Calculated properties

Calculations on La2CoAgIn (space group P4/mmm) with DFT (r2SCAN) yield a CIE 1976 lightness of 75, a color coordinate a* of 6, a colour coordinate b* of 0.00 and a C*ab of 6. Calculations on monoclinic Ca2Pd6P (space group C2/m) with DFT (r2SCAN) yield a CIE 1976 lightness of 76, a color coordinate a* of 1, a colour coordinate b* of 3 and a C*ab of 3. With DFT (r2SCAN), we obtain for tetragonal PtAu2Zn (space group P4/mmm) a CIE 1976 lightness of 83, a color coordinate a* of -4, a colour coordinate b* of 3 and a C*ab of 5. With DFT (r2SCAN), we obtain for orthorhombic Fe2NiPt3 (space group Cmmm) a CIE 1976 lightness of 83, a color coordinate a* of 0.00, a colour coordinate b* of -2 and a C*ab of 2. With DFT (r2SCAN), we obtain for PrPt (space group Cmcm) a CIE 1976 lightness of 74, a color coordinate a* of -1, a colour coordinate b* of -4 and a C*ab of 4. With DFT (r2SCAN), we obtain for hexagonal Ca2YGa6 (space group P6/mmm) a CIE 1976 lightness of 73, a color coordinate a* of 2, a colour coordinate b* of 10 and a C*ab of 10. Calculations on tetragonal Ta2RhPt (space group I4/mmm) with DFT (r2SCAN) yield a CIE 1976 lightness of 81, a color coordinate a* of -4, a colour coordinate b* of 3 and a C*ab of 5. With DFT (r2SCAN), we obtain for monoclinic Pt2Cu3Au2 (space group C2/m) a CIE 1976 lightness of 83, a color coordinate a* of 1, a colour coordinate b* of 5 and a C*ab of 5. With DFT (r2SCAN), we obtain for La2AgZn3Al4 (space group P-4m2) a CIE 1976 lightness of 80, a color coordinate a* of 0.00, a colour coordinate b* of 1 and a C*ab of 1. With r2SCAN+rVV10, we obtain for monoclinic Y6GeSb3Se2 (space group C2/m) a CIE 1976 lightness of 66, a color coordinate a* of 1, a colour coordinate b* of 2 and a C*ab of 2. Calculations on Sr2FeRhO6 (space group R-3) with r2SCAN+U yield a CIE 1976 lightness of 50, a color coordinate a* of 5, a colour coordinate b* of 0.00 and a C*ab of 5. With DFT (r2SCAN), we obtain for tetragonal Sr2Pd3AuGe4 (space group P-4m2) a CIE 1976 lightness of 84, a color coordinate a* of -2, a colour coordinate b* of 16 and a C*ab of 17. Calculations on Mg2RhAu4 (space group I4/mmm) with DFT (r2SCAN) yield a CIE 1976 lightness of 79, a color coordinate a* of 5, a colour coordinate b* of -3 and a C*ab of 6. With r2SCAN+rVV10, we obtain for monoclinic Ta2PdSe2S4 (space group C2/m) a CIE 1976 lightness of 65, a color coordinate a* of -2, a colour coordinate b* of 0.00 and a C*ab of 2. With DFT (r2SCAN), we obtain for tetragonal LaPdCuSi2 (space group I-4m2) a CIE 1976 lightness of 72, a color coordinate a* of 0.00, a colour coordinate b* of 2 and a C*ab of 2. With DFT (r2SCAN), we obtain for tetragonal Pd5AgSi (space group P4/mmm) a CIE 1976 lightness of 80, a color coordinate a* of 0.00, a colour coordinate b* of 4 and a C*ab of 4.